Calculated properties

reaction IrO(MeCp)* → Ir(MeCp)* + O* on Ir(111); rev-vdW-DF2; Ir-O distance in the transition state (breaking bond) 2.43 Å; magnitude of the transition state's imaginary frequency (rigid slab) 255 cm-1; net Bader charge on the adsorbate in the transition state -0.29 e; zero-point correction to the forward barrier 0.01 eV